Calculated properties

With r²SCAN+rVV10, we obtain for the etch step *CuI + *I → CuI2(g) (the Cu is an adatom, and takes I from the terrace) on Cu(100) with 1.0×10¹⁴ cm⁻² I adsorbed on the terrace (1.01 nm² supercell) (remark: not checked against measurements; a higher saddle may lie on the way; the open-shell product is less sure) a largest cumulative energy rise from any state to a later one on the reaction and desorption pathway of 4.50 eV.
Calculations on a Zn atom (neighbours O at 1.90, 1.97 and 1.99 Å; nearest metal Ga at 2.68 Å; 1.96 Å from the defect) at an O vacancy (charge +1; the missing O was bonded to 1 In, 1 Ga and 2 Zn; nearest metals Ga at 1.9 Å, Zn at 2.0 Å, Zn at 2.4 Å, In at 2.6 Å and In at 3.4 Å) in a-In–Ga–Zn–O with cation ratio In:Ga:Zn = 3:1:2 with LAK on r²SCAN geometries (remark: a learned potential made the glass; this form is never the stable one in HSE06) yield a s-projected atomic spin population (PAW sphere) of 0.041 electrons, a p-orbital spin population in the atom's PAW sphere of 0.054 electrons and a local d spin magnetization in the PAW sphere of 0.012 electrons.
With HISS, we obtain for Cl on O's site in amorphous InGaZnO4 (cooled at 3 K/ps) (Fermi level at the conduction band minimum, against ½Cl2 and ½O2) (remark: a learned potential made the glass; not checked against measurements; some of its traps are shallow in r2SCAN, and may ionise in a larger cell) a σ(E_f) over sites, q = -1 of 0.66 eV.
With ωB97M-V/SMD//B3LYP-D4, we obtain for the aq. reaction producing GeF(SiH3)2(OSiH3) + SiH4 from HF + Ge(SiH3)3(OSiH3) (1 molar in pure water, molecules treated as undissociated, explicit solvent omitted) (remark: checked against only a few measurements; the continuum hydrates HF too weakly) a reaction Gibbs energy Δ_rG at 25 °C of -55.4 kJ/mol and a Δ_rE (electronic) of -45.2 kJ/mol.
With rev-vdW-DF2, we obtain for SiH2Cl2(ad) → SiH2Cl(ad) + Cl(ad) on Co/Si-terminated CoSi(100) precovered with 20.5 × 10¹⁴ Co atoms/cm² (supercell area of 1.17 nm²) (remark: this method missed its lab check on clean surfaces' barriers; an adsorbed state may be short-lived; the saddle is mainly another motion than the bond's breaking; further bonds break past the saddle) an activation barrier for the back reaction starting from separately adsorbed products of 2.47 eV.
With rev-vdW-DF2//r²SCAN+rVV10, we obtain for EtOH adsorbed on bare α-MoO3(010) (undissociated, 0.77 molecules/nm²) a ΔE_ads (negative means binding) of -0.30 eV.
Calculations on the reaction Ga* + 3 F* + 2 Ga(NMe2)3(g) → Ga vacancy + 3 GaF(NMe2)2(g) at a top Ga atom (originally bonded to 3 F and 2 O) on fluorinated β-Ga2O3(010), θ(F) = 11.6 nm⁻² (1.37 nm² supercell) with RPBE//r²SCAN+rVV10 (remark: r2SCAN+rVV10 missed its lab check on which materials etch; the surface is metastable, as it has a lower form) yield an energy change of the overall reaction per etched atom of 1.37 eV.
Calculations on perovskite-phase SrTiO3 ((001) film at +2% biaxial strain, space group Ima2, pseudocubic axes a ≤ b, single domain at 0 K and fixed strain) with DFT-PBEsol (remark: the same calculation in r2SCAN+rVV10 missed its lab check; the cell is polar, so this may be a frozen ferroelectric's response; omits the quantum motion that keeps real SrTiO3 non-polar) yield a through-thickness large-signal dielectric constant κ for a ±1 MV/cm field swing of 98.7, a field-induced polarization perpendicular to the film at 1 MV/cm of 8.65 μC/cm2 and an electrostatic energy density stored at 1 MV/cm along the film normal of 4.17 J/cm³.
With r²SCAN ΔSCF on r²SCAN+rVV10 geometries, we obtain for a surface Al atom (bonded to 4 O, and to O of the adsorbate; 1.7 Å below the adsorbate-free surface's top heavy atom) beside reacted HCOOH (split into CHO2 (on Al) and H (on O)) on amorphous Al2O3 with 7.2 OH per nm² (coverage 0.90 per nm²) (remark: one small patch, and a learned potential made the glass; the surface is metastable, as it has a lower form; its calibration, in a metal, may not carry over; other products may be lower) an Al 2p3/2 BE (vs. E_vac of the adsorbate-free surface, one-point calibration to experiment) of 79.78 eV.
With r²SCAN with half a core hole, we obtain for an O atom (neighbours In at 2.07 Å (which has 5 O), In at 2.09 Å (5 O), Zn at 2.27 Å (5 O)) in amorphous oxide of In and Zn in the atomic ratio 1:1 (defect-free quenched configuration #3, spectral broadening 1 eV, measured ZnO peak used as the energy calibration standard) (remark: not checked against measurements; a learned potential made the glass) an oxygen K-edge photoabsorption cross section at peak 1 of 4 of 0.88 Mb, an O K-edge absorption cross section at the 2nd of 4 peaks of 0.90 Mb, an O K-edge absorption cross section at the 3rd of 4 peaks of 0.68 Mb and a photoabsorption cross-section σ at O K-edge peak 4 of 4 of 0.54 Mb.
Calculations on the gas-phase dissociative electron attachment e⁻ + AuMe(CO) → AuMe⁻ + CO with PBE0-D3(BJ)//ωB97X-D3(BJ) (remark: not checked against measurements) yield a thermodynamic threshold (T = 0 K) of 0.97 eV.
With PBE0-D3(BJ)//ωB97X-D3(BJ), we obtain for the dissociation of RhCl(CO)2 into Rh(CO)2 and Cl in the gas phase (remark: not checked against measurements) a bond dissociation energy (BDE) at 0 K of 3.68 eV.
With r²SCAN+rVV10, we obtain for H2O adsorbed on hydroxylated m-ZrO2(001), 7.5 bridging OH nm⁻² (undissociated, 0.93 molecules/nm²) a net charge of the adsorbed species by Bader partitioning of 0.02 e and a VL shift upon adsorption of -0.19 eV.
Calculations on gaseous BCl2(NHMe) (name: dichloro(methylamino)borane) with ωB97M-V//ωB97X-D3(BJ) yield a N 2p character of the vertically ionized orbital of 61 %, a Cl 3p character of the vertically ionized orbital of 21 %, a H 1s character of the vertically ionized orbital of 9 %, a C 2p character of the vertically ionized orbital of 4 % and an rms radius of the orbital vacated by ionization without geometry relaxation of 1.7 Å.
With PBE0-D3(BJ)//ωB97X-D3(BJ), we obtain for gaseous RuCl(CO)⁺ (triplet, cation of: carbonylchlororuthenium) an electronic energy of the quintet relative to the triplet of 0.29 eV.
With HSE06 (relaxed in HSE06), we obtain for hydrogen interstitial defect in a-In-Zn-O, In/Zn = 5/1 (model 1 (174 atoms/cell), Fermi level at E_C, reservoir ½H2) (remark: a learned potential made the glass; not checked against measurements) a lowest defect formation energy over all sites, charge state +1 of -1.45 eV and a ΔE_f(q = -1) at the lowest-energy site, with q = -1 limited to the hydride of 0.86 eV.